{"formula": "hexagonal YLiO2", "sg": "#194", "xc": "DFT (PBEsol)", "imaginary refractive index (193 nm)": 1.210, "n∞ (orientational average)": 1.864, "double refraction (ne − no)": -0.236}
{"formula": "monoclinic Au8Al", "sg": "#12", "xc": "DFT (PBEsol)", "imaginary refractive index (193 nm)": 1.516}
{"formula": "orthorhombic ordered Ga0.5Al0.5P0.625As0.375", "sg": "#25", "case": "P = 8 GPa", "xc": "PBEsol+D3(BJ)", "remark": "doubtful", "imaginary refractive index (193 nm)": 2.911}
{"formula": "Hf6PtAl2", "sg": "P-62m", "xc": "r2SCAN meta-GGA", "remark": "doubtful: two programs disagree under PBEsol", "imaginary refractive index (193 nm)": 1.947}
{"formula": "KNbO3", "sg": "Pm-3m", "case": "+1% uniaxial strain along [001], other dimensions held", "xc": "HSE06 hybrid DFT", "remark": "doubtful: two programs disagree under PBEsol", "imaginary refractive index (193 nm)": 1.252}
{"formula": "NiAs-type BaO", "sg": "#194", "xc": "HSE06 hybrid DFT", "remark": "doubtful: two programs disagree under PBEsol", "imaginary refractive index (193 nm)": 0.834}
{"formula": "trigonal Na2BeGeP2", "sg": "#156", "xc": "AK13", "imaginary refractive index (193 nm)": 1.959, "n∞ (orientational average)": 2.508, "double refraction (ne − no)": -0.716}
{"formula": "tetragonal Pb4CdSe5", "sg": "#139", "xc": "DFT (PBEsol)", "imaginary refractive index (193 nm)": 1.529}
{"formula": "triclinic SrVSbO6", "sg": "#2", "case": "P-1 configuration, 67% heteroatomic pairs", "xc": "DFT (PBEsol)", "remark": "doubtful: two programs disagree under PBEsol", "imaginary refractive index (193 nm)": 1.071}
{"formula": "orthorhombic ScB3N4", "sg": "#38", "case": "Ima2 ordering", "xc": "OFR2", "remark": "doubtful: a label or description may not fit the structure that was computed", "imaginary refractive index (193 nm)": 1.149}
{"formula": "YLu2Au3", "sg": "P4/mmm", "xc": "DFT (PBEsol)", "imaginary refractive index (193 nm)": 1.989}
{"formula": "rhombohedral AuRhO2", "sg": "#166", "case": "[1-100], [0001] shear strain component = +5.4%", "xc": "r2SCAN meta-GGA", "remark": "doubtful: two programs disagree under PBEsol", "imaginary refractive index (193 nm)": 1.235}
{"formula": "rhombohedral BiAlCl6", "sg": "#148", "xc": "r2SCAN meta-GGA", "remark": "doubtful: two programs disagree under PBEsol", "imaginary refractive index (193 nm)": 0.836}
{"formula": "monoclinic ordered In0.5Ga0.5BAs2", "sg": "#8", "xc": "DFT (PBEsol)", "imaginary refractive index (193 nm)": 2.765}
{"formula": "AgHSe", "sg": "Cc", "xc": "DFT (PBEsol)", "imaginary refractive index (193 nm)": 1.475}
{"formula": "hexagonal RbCuSe", "sg": "#194", "xc": "DFT (PBEsol)", "imaginary refractive index (193 nm)": 1.524}
{"formula": "monoclinic ScAg2BiS4", "sg": "#10", "xc": "DFT (PBEsol)", "imaginary refractive index (193 nm)": 1.851}
{"formula": "Au", "case": "+1.5% biaxial (111) strain at constant perpendicular cell length", "xc": "DFT (PBEsol)", "imaginary refractive index (193 nm)": 1.510}
{"formula": "cubic Fr2KScCl6", "sg": "#225", "xc": "AK13", "imaginary refractive index (193 nm)": 0.021, "n∞ (orientational average)": 1.542, "double refraction (ne − no)": 0.000}
{"formula": "TaRu", "sg": "P4/mmm", "xc": "DFT (PBEsol)", "remark": "doubtful: two programs disagree under PBEsol", "imaginary refractive index (193 nm)": 2.914}